Simulation summary

Crystal	Space group	Case	Functional	Remark	Result
monoclinic HfO2	P21/c, monoclinic	Ru_i, net spin moment: 0 μB for charge 0, 1 μB for charge -1, metastable defect configuration for charge -1	HSE	one charge is never the lowest (negative U); such values missed their lab check	Franck–Condon relaxation energy in charge state 0 after a vertical transition from charge state -1 0.58 eV; mean number of phonons emitted (Huang–Rhys factor) on relaxing in charge state 0 from the charge -1 geometry 16; accepting-mode phonon energy ħΩ for charge state 0, along the 0/-1 configuration coordinate 24 meV; accepting-mode phonon energy ħΩ for charge state -1, along the 0/-1 configuration coordinate 22 meV
low quartz (SiO2)	-	V_O–V_O complex, net charge +2 e	r²SCAN	such values missed their lab check; an unsure alignment; the frozen core may make Si's shifts 10 to 20% too large	initial-state chemical shift of the silicon 2p binding energy for one atom 2.5 Å from the centre of the defect, referenced to the perfect lattice 2.34 eV; initial-state chemical shift of the silicon 2p binding energy for one atom 2.9 Å from the centre of the defect, referenced to the perfect lattice 2.48 eV; initial-state ΔE_B(Si 2p), defective minus perfect crystal, for a single atom 3.7 Å from the defect centre (lower signed value of 2 site types there) 1.33 eV; initial-state Si 2p core-level shift (CLS, binding-energy scale) from pristine bulk for one atom in the shell 3.7 Å from the defect center, higher in value of the shell's 2 site classes 1.50 eV; initial-state chemical shift of the silicon 2p binding energy for one atom 4.8 Å from the centre of the defect, referenced to the perfect lattice 1.82 eV; initial-state chemical shift of the silicon 2p binding energy for one atom 5.3 Å from the centre of the defect, referenced to the perfect lattice 2.16 eV
low-density a-InGaZnO4 (ρ = 5.53 g/cm³)	-	In atom (neighbours O at 2.10, 2.17, 2.17, 2.23, 2.26 and 2.32 Å; nearest metal Zn at 3.03 Å; 4.86 Å from the defect) at an O vacancy (charge +1; the missing O was bonded to 2 In and 1 Zn; nearest metals In at 2.1 Å, In at 2.1 Å, Zn at 2.7 Å, Zn at 3.6 Å and Zn at 3.7 Å)	HSE06 on r2SCAN geometries	a learned potential made the glass; it may ionize in a larger cell; this form is never the stable one in HSE06	s-orbital spin population in the atom's PAW sphere 0.007 electrons; p-orbital spin population in the atom's PAW sphere 0.004 electrons; d-projected spin population within the atomic PAW sphere 0.001 electrons
rutile-structured TiO2 with 4 aluminum substituted for titanium and 2 missing oxygen atoms per 16 formula units	-	most stable configuration found, cell and ions fully relaxed, C2/m symmetry	HSE06 on r2SCAN+rVV10 geometries	not checked against measurements	calculated E_g 3.96 eV
chlorinated α-Al2O3(0001) surface with 5.1 terminal Cl/nm² and 5.1 bridging OH/nm²	-	etch step *AlCl + *O + HF(g) + H2O(g) → *AlCl-F + *O-H + H2O(g) (HF splitting its H-F bond over AlCl and O, with H2O as the proton's relay), 1.37 nm² supercell	RPBE//r2SCAN+rVV10	not checked against measurements; a barrierless path may exist; a higher saddle may lie on the way; the saddle covers only a later part of the step; the saddle covers only part of the step	E_a,rev (from adsorbed products) 0.54 eV
lone Ru adatom on the Au-alloyed W(110) surface, with Au in 25% of top-layer sites	-	-	transition-state theory on r2SCAN+rVV10	not checked against measurements; the adatom is metastable, as it's lower once it enters or rearranges the surface; the added element's arrangement is assumed	adatom hop rate per path along the easy diffusion direction at 25 °C 2.2e-18 s⁻¹; adatom hop rate per path along the easy diffusion direction at 100 °C 2.5e-12 s⁻¹; adatom hop rate per path along the easy diffusion direction at 250 °C 2e-05 s⁻¹; adatom hop rate per path along the easy diffusion direction at 400 °C 0.13 s⁻¹
pristine (100) surface of TiN	-	RuO4 adsorbed on a full inhibitor layer of trichloro(propyl)silane (bound by Si(nPr)Cl3 → SiC3H7Cl2* + Cl*; 1.7 per nm²), 1.78 nm² surface unit cell	r2SCAN+rVV10	not checked against measurements; its electronic state is in doubt	molecular ΔE_ads (negative for binding) -6.27 eV
*CH2NC → *CH2 + *CN on the Si-terminated (111) facet of NiSi2	-	-	RPBE//rev-vdW-DF2	-	activation energy from the adsorbed reactant 0.94 eV
amorphous multicomponent oxide with In, Ga and Zn cations in a mole ratio of 1:2:1	-	In atom (neighbours O at 2.05, 2.09, 2.21, 2.23 and 2.35 Å; nearest metal Ga at 2.97 Å; 5.24 Å from the defect) at an O vacancy holding one H (charge 0; as H on metal; the missing O was bonded to 1 In, 2 Ga and 1 Zn; nearest metals Ga at 1.7 Å, In at 1.8 Å, Ga at 2.1 Å, Zn at 2.6 Å and Zn at 3.6 Å)	LAK on r2SCAN geometries	a learned potential made the glass; this form is never the stable one in HSE06	s-orbital spin population in the atom's PAW sphere 0.005 electrons; p-orbital spin population in the atom's PAW sphere 0.003 electrons; d-projected spin population within the atomic PAW sphere 0.000 electrons
the gas-phase dissociation InH3(SMe2)⁺ (in loosely held pieces) → InH3⁺ (as loosely held pieces) + Me2S	-	-	ωB97M-V//ωB97X-D3(BJ)	not checked against measurements; DFT may falsely share the charge between the ion's pieces	dissociation energy at 0 K 2.03 eV
bare NiSi (010) substrate (Pnma axes, b < a, c)	-	surface Si atom (bonded to 4 Ni and Si, and to C of the adsorbate; 0.1 Å above the adsorbate-free surface's top heavy atom) beside intact adsorbed CF, coverage 0.89 × 10¹⁴ cm⁻²	PBEsol ΔSCF on r2SCAN+rVV10 geometries	its lab check passed, but had no case like this; the thin slab distorts; the surface is metastable, as it has a lower form; a bond of the surface opens	Si 2p3/2 BE (vs. E_F, one-point calibration to experiment) 99.43 eV; XPS chemical shift of Si 2p3/2 from the substrate component -0.33 eV
clean Si(100)-p(2×2) surface with asymmetric dimers	-	Cl atom (bonded to Si of the surface; one of 2 alike) of reacted Cl2 (split into 2 × Cl (on Si)), coverage 0.85 × 10¹⁴ cm⁻²	r2SCAN ΔSCF on r2SCAN+rVV10 geometries	not checked against measurements; other products may be lower	ΔE_B(Cl 2p3/2) relative to Cl-bound Cl in Cl2 gas -3.95 eV; initial-state component of the Cl 2p3/2 binding-energy shift with respect to Cl bonded to one other Cl in the free Cl2 molecule -1.39 eV; final-state relaxation contribution to the Cl 2p3/2 chemical shift referenced to Cl bonded to Cl in the free Cl2 molecule -2.56 eV
O vacancy near the interface in HfO2/SiO2/Si(001)	-	1.1 Å into the amorphous HfO2 from interface 2, the first interface of SiO2 with HfO2, total charge 0, reaction: the O vacancy + H2 → 2 H on its cations	HSE	one path at one site in one model; the H2 is bound to the site; a doubtful saddle; no saddle lies above both ends; not checked against measurements	transition-state energy, E_TS, with the bare neutral site and H2 in the gas phase as the energy zero 0.82 eV
amorphous Si3N4, surface groups: 4.3 NH2/nm² + 4.3 NH/nm²	-	reaction NH2* + EtSH → SEt* + NH3 (EtSH = ethanethiol), 1.16 nm² surface unit cell	r2SCAN+rVV10	this method missed its lab check on barriers; its edge-sharing tetrahedra may be unusually reactive; one patch of a glass that a learned potential made; the slab has a lower form	surface reaction barrier starting from the adsorbed state 1.10 eV; transition-state energy relative to the separated reactants 0.43 eV
amorphous Ga-Zn oxide (Ga:Zn = 2:1)	-	O atom (bonded to 4 Ga; to 3 Ga without the defect; 2.56 Å from the defect) at interstitial H (charge -1; as a hydroxyl; nearest metals Ga at 2.5 Å, Ga at 2.5 Å, Zn at 2.9 Å, Ga at 3.0 Å and Ga at 3.2 Å)	HSE06 on r2SCAN geometries	such values missed their lab check; a learned potential made the glass; metals trap two of the electrons, and in HSE06 such forms are almost never as stable as charge +1; includes a lasting rearrangement of the glass	nuclear quadrupole coupling constant C_Q of ¹⁷O -2.57 MHz
the gas-phase reaction [Cu(OiPr)]2 → 2 Cu(OiPr)	-	-	a collision-limit estimate on ωB97M-V//PBE0-D3(BJ)	not checked against measurements; unsure, as CCSD(T) disagrees	log10(k∞,max/s⁻¹) at 200 °C -4.7; log10(k∞,max/s⁻¹) at 300 °C -0.5; log10(k∞,max/s⁻¹) at 400 °C 2.4
Mo(110) with a terrace Cl density of 3.6 per nm²	-	etch step *MoOCl2 + *Cl → MoOCl3(g) (the Mo is an adatom, and takes Cl from the terrace), surface unit cell of 1.12 nm²	RPBE//r2SCAN+rVV10	not checked against measurements; a higher saddle may lie on the way; the product is barely a minimum; the saddle may be that of another motion	reverse activation barrier relative to the adsorbed products -0.03 eV
AlRu	Pm-3m, cubic	V_Al	RPBE + dilute-defect thermodynamics with r2SCAN vibrations	the same calculation in r2SCAN missed its lab check on diffusion in compounds; uses lower magnetic states in which it wasn't relaxed	log₁₀ of the thermal-equilibrium defect concentration per lattice site at 400 °C at exact stoichiometry -21.6; log10 of the equilibrium defect site fraction (per lattice site) at 400 °C, 0.2 at.% Al excess -24.0; log10 of the equilibrium defect site fraction (per lattice site) at 400 °C, 0.2 at.% Ru excess -19.3
amorphous multicomponent oxide with In, Ga and Zn cations in a mole ratio of 2:2:1	-	O atom (bonded to 1 Ga and 2 Zn at 1.85 to 2.00 Å), sample 7, generated by quenching, no defect introduced	HSE06 on r2SCAN geometries	such values missed their lab check; a learned potential made the glass	nuclear quadrupole coupling constant C_Q of ¹⁷O 3.53 MHz
a-InGaO (In:Ga = 1:5)	-	O atom (of those within 4 Å) whose 1s level changes most at an O vacancy (charge +2)	r²SCAN	such values missed their lab check; a learned potential made the glass; some sites aren't minima in HSE06; some sites include a lasting rearrangement of the glass	average magnitude of C_Q = e²qQ/h for ¹⁷O across 8 sites 5.23 MHz; ¹⁷O C_Q magnitude (min of 8 sites) 2.90 MHz; ¹⁷O C_Q magnitude (max of 8 sites) 7.01 MHz; spread (1 s.d.) in the absolute value of the nuclear quadrupole coupling constant C_Q of ¹⁷O among 8 sites 1.54 MHz
aluminum-doped HfO2 in the polar Pca2_1 phase, Al on 6.25% of cation sites with compensating V_O on 1.56% of O sites	-	biaxially strained (+1%) (111) film, one Hf30Al2O63 special quasi-random supercell, monodomain state, direction 1 the long axis and direction 3 the polar axis, with P measured from fluorite	LDA	not checked against measurements	piezoelectric coefficient e33 -1.44 C m⁻²; piezoelectric coefficient e31 -1.75 C m⁻²; piezoelectric coefficient e32 -1.53 C m⁻²; piezoelectric coefficient e15 -0.34 C m⁻²; piezoelectric coefficient e24 0.84 C m⁻²
isomerization of the cyclic adsorbate cyclo[CH(O)CHCHCHCH]* to ring-opened CHCHCHCHCHO* on Ru(0001)	-	-	rev-vdW-DF2	-	stretched C–C distance of the dissociating bond in the transition state 1.91 angstrom; magnitude of the imaginary frequency at the transition state in the rigid-slab approximation 352 cm^-1; net QTAIM charge on the adsorbate in the transition state -0.88 e; ΔZPE‡ (forward) -0.08 eV
cyclo[CH2CH2CH2CHCH]* on Co/Si-terminated CoSi2(110)	-	-	detailed balance with unit sticking on rev-vdW-DF2	this method missed its lab check on binding energies	log10 of the desorption rate constant in s⁻¹ at 200 °C 4.0; log10 of the desorption rate constant in s⁻¹ at 300 °C 6.5; log10 of the desorption rate constant in s⁻¹ at 400 °C 8.1
Ti cluster with 6 atoms on a free-standing MoS2 single layer containing V_S at one in 16 top S sites	-	lowest-energy isomer identified, without surface reaction	HSE06+D3(BJ)//r2SCAN+rVV10	the same calculation in r2SCAN+rVV10 missed its lab check; each separated part has a vacancy of its own; rests on an intact structure that is metastable against reacting with the surface; the flat form isn't level	energy gain per atom on clustering of isolated adatoms (positive if clustering is favourable) -1.65 eV; fragmentation energy into adsorbed clusters of 4 and 2 atoms -1.40 eV